InGa2PBi2 (I-4m2) was studied in PBEsol, where its E_form equals 0.03 eV per atom. Within PW91, monoclinic Sn2GeSi3N8 (Pm, no. 6) (remark: doubtful: it includes the strain energy of another functional's geometry) is found to have an E_form of -0.28 eV per atom.